With r2SCAN, we obtain for hexagonal AuSn (0001) in P6₃/mmc, no. 194 (NiAs-type, 16.8 Å thick slab, relaxed (1×1) surface cell, cleaved between atomic layers 1.40 Å apart, opposite faces Sn- and Au-terminated, topmost Sn atom of the Sn-terminated face) (remark: the clean faces are a reconstruction, which may need heat to form) an atomic displacement along the outward surface normal from the bulk-truncated position of -0.08 angstrom, a displacement parallel to the surface from the ideal bulk site of 0.00 angstrom, a Bader charge of 0.60 e and a shortest Sn-Au interatomic distance of 2.804 angstrom. Calculations on cubic Cu₃Au (111) in Pm-3m, no. 221 (Cu₃Au-type (L1₂) slab, 17.2 Å thick, 1×1 lateral cell, relaxed, interlayer spacing at the cut 2.16 Å, Cu and Au both in the top layer on each side, Cu atom at a depth of 2.21 Å below the top atom) with r2SCAN yield an atomic displacement along the outward surface normal from the bulk-truncated position of 0.00 angstrom, a displacement parallel to the surface from the ideal bulk site of 0.00 angstrom, a Bader charge of 0.21 e and a nearest-neighbor Cu-Cu distance of 2.583 angstrom. Calculations on the [011] step on the (100) surface of cubic Co in Fm-3m, no. 225 (Co atom coordinated by 7 atoms within 2.94 Å, non-reconstructed (11 -1 1) vicinal with single-height steps separating terraces of width 13.5 Å) with PBEsol yield a displacement Δz from the ideal bulk site along the outward normal of the vicinal surface of -0.12 angstrom, an average change from bulk in the lengths of bonds to neighboring atoms of -2.1 %, an occupied d-band center relative to the Fermi level of -2.05 eV and a magnetic moment on the atom of 1.82 Bohr magnetons. With r2SCAN, we obtain for trigonal Ni₂Al₃ (01-12) in P-3m1, no. 164 (Strukturbericht D5_13, 15.9 Å thick slab relaxed with a 1×1 lateral cell, both sides exposing Ni and Al, separation across a 1.83 Å interplanar gap, Al atom 0.12 Å below the surface atom) (remark: the indices depend on the axes' setting, which may be turned 180° about c from the usual one) an atomic displacement along the outward surface normal from the bulk-truncated position of -0.02 angstrom, a displacement parallel to the surface from the ideal bulk site of 0.05 angstrom, a Bader charge of 1.19 e and a shortest Al-Ni interatomic distance of 2.414 angstrom.